| crystal | case | theory | remark | minimum Ag–Ag distance within the cluster [Å] | shortest bond length to surface O [Å] | sum of the Bader charges of the cluster atoms [e] | net Hirshfeld spin moment of the cluster [Bohr magnetons] | E_adh (vs. isolated cluster at its as-adsorbed geometry, positive if bound) [eV] |
|---|---|---|---|---|---|---|---|---|
| Ag_6 cluster supported on bare rutile TiO2(110) | lowest in energy among the heaped or upright isomers | r2SCAN+rVV10 | depends on the slab's thickness | 2.66 | 2.19 | 1.41 | 0.0 | 4.39 |